Simulation summary

At the r²SCAN level, CoNiAgSb4 [C2/m] (-1% biaxial strain in the (010) plane) shows a unit-cell parameter a of 18.52 angstrom, a lattice constant b of 4.282 angstrom, a unit-cell edge length c of 7.273 angstrom, a volumetric mass density of 8.273 g/cm^3, a mean NN distance of 2.636 angstrom and a minimum first-shell distance around Co of 2.574 angstrom.

According to r²SCAN, Ga4NP3 [P3m1, no. 156] (at a pressure of 3 GPa) has a unit-cell parameter a of 3.658 angstrom, a unit-cell edge length c of 12.05 angstrom, a volumetric mass density of 4.587 g/cm^3, a mean NN distance of 2.185 angstrom, a minimum first-shell distance around Ga of 1.950 angstrom and a largest Ga–ligand distance in the first coordination shell of 2.337 angstrom.

According to r²SCAN, Ta11NbCr4 [Pm-3m, no. 221] has a unit-cell parameter a of 6.398 angstrom, a volumetric mass density of 14.53 g/cm^3, a mean NN distance of 2.767 angstrom, a minimum first-shell distance around Nb of 2.763 angstrom and a largest Nb–ligand distance in the first coordination shell of 2.763 angstrom.

According to r²SCAN, Cd2SnS3 [C2/m, no. 12] (Immm-type ordering) has a unit-cell parameter a of 6.881 angstrom, a lattice constant b of 11.73 angstrom, a unit-cell edge length c of 3.926 angstrom, a volumetric mass density of 5.609 g/cm^3 and a mean NN distance of 2.728 angstrom.

At the HSE level, MgBi2O4 [C2/m, no. 12] (at a pressure of 6 GPa) shows a unit-cell parameter a of 10.73 angstrom, a lattice constant b of 3.227 angstrom, a unit-cell edge length c of 6.332 angstrom, a volumetric mass density of 9.022 g/cm^3, a mean NN distance of 2.122 angstrom and a minimum first-shell distance around O of 2.022 angstrom.

In experiments on unstrained HfB2 (P6/mmm), the density is 11.21 g/cm³. In experiments on unstrained HfB2 (hexagonal, P6/mmm), a = 3.142, c = 3.476 Å. According to r²SCAN, AlB2-type HfB2 [P6/mmm, no. 191] (+2% [0001] uniaxial strain) has a unit-cell parameter a of 3.123 angstrom, a unit-cell edge length c of 3.548 angstrom, a volumetric mass density of 11.09 g/cm^3, a mean NN distance of 2.045 angstrom, a minimum first-shell distance around B of 1.803 angstrom and a largest B–ligand distance in the first coordination shell of 1.803 angstrom.

At the r²SCAN level, Ta3Cr2 [I4/mmm, no. 139] ((001) biaxial strain, ε = +3.6%) shows a unit-cell parameter a of 3.226 angstrom, a unit-cell edge length c of 15.35 angstrom, a volumetric mass density of 13.45 g/cm^3, a mean NN distance of 2.701 angstrom, a minimum first-shell distance around Ta of 2.691 angstrom and a largest Ta–ligand distance in the first coordination shell of 3.226 angstrom.

According to GGA-PBEsol, TaMoIr2Co4 [Cmmm, no. 65] (-0.75% [001] uniaxial strain) has a unit-cell parameter a of 7.292 angstrom, a lattice constant b of 7.433 angstrom, a unit-cell edge length c of 3.672 angstrom, a volumetric mass density of 14.97 g/cm^3, a mean NN distance of 2.575 angstrom and a minimum first-shell distance around Co of 2.563 angstrom.

At the GGA-PBEsol level, Hf2Pt2Co2ZnGa [P-4m2, no. 115] shows a unit-cell parameter a of 4.407 angstrom, a unit-cell edge length c of 6.120 angstrom, a volumetric mass density of 13.97 g/cm^3, a mean NN distance of 2.680 angstrom, a minimum first-shell distance around Hf of 2.679 angstrom and a largest Hf–ligand distance in the first coordination shell of 2.687 angstrom.

At the r²SCAN level, Zr4Ta2SiC4 [C2/m] shows a unit-cell parameter a of 5.862 angstrom, a lattice constant b of 10.09 angstrom, a unit-cell edge length c of 5.858 angstrom, a volumetric mass density of 8.286 g/cm^3, a mean NN distance of 2.279 angstrom and a lattice angle β of the conventional cell of 111.7 degrees.

At the r²SCAN level, AlGaTe2 [P4/nmm, no. 129] ((001) biaxial strain, ε = -1.5%) shows a unit-cell parameter a of 4.078 angstrom, a unit-cell edge length c of 11.80 angstrom, a volumetric mass density of 5.956 g/cm^3, a mean NN distance of 2.875 angstrom, a minimum first-shell distance around Al of 2.865 angstrom and a largest Al–ligand distance in the first coordination shell of 2.938 angstrom.

When In3Te4 (R-3m) is measured, a = 4.27, c = 40.9 Å (hR7). At the r²SCAN+D3(BJ) level, In3Te4 [R-3m, no. 166] shows a unit-cell parameter a of 4.270 angstrom, a unit-cell edge length c of 41.24 angstrom, a volumetric mass density of 6.538 g/cm^3, a mean NN distance of 2.933 angstrom, a minimum first-shell distance around Te of 2.864 angstrom and a largest Te–ligand distance in the first coordination shell of 3.208 angstrom.

According to r²SCAN, Ag2NiAu [P4/mmm] (at 1.5 GPa) has a unit-cell parameter a of 2.820 angstrom, a unit-cell edge length c of 7.739 angstrom, a volumetric mass density of 12.72 g/cm^3, a mean NN distance of 2.690 angstrom, a minimum first-shell distance around Ag of 2.647 angstrom and a largest Ag–ligand distance in the first coordination shell of 2.917 angstrom.

According to GGA-PBEsol, CmPt2 [Fd-3m] (+1% uniaxial strain along [111]) has a unit-cell parameter a of 7.642 angstrom, a volumetric mass density of 18.97 g/cm^3, a mean NN distance of 2.850 angstrom, a minimum first-shell distance around Pt of 2.690 angstrom, a largest Pt–ligand distance in the first coordination shell of 2.713 angstrom and a mean transverse strain ε_trans of -0.258 %.

At the r²SCAN level, La4Pd3Rh [P-1, no. 2] ((001) biaxial strain, ε = -1%) shows a unit-cell parameter a of 7.383 angstrom, a lattice constant b of 7.399 angstrom, a unit-cell edge length c of 8.025 angstrom, a volumetric mass density of 8.134 g/cm^3, a mean NN distance of 2.954 angstrom and a minimum first-shell distance around La of 2.928 angstrom.

According to HSE, NaCaIrH6 [P4/nmm, no. 129] has a unit-cell parameter a of 5.144 angstrom, a unit-cell edge length c of 7.241 angstrom, a volumetric mass density of 4.530 g/cm^3, a mean NN distance of 1.865 angstrom, a minimum first-shell distance around Ca of 2.523 angstrom and a largest Ca–ligand distance in the first coordination shell of 2.572 angstrom.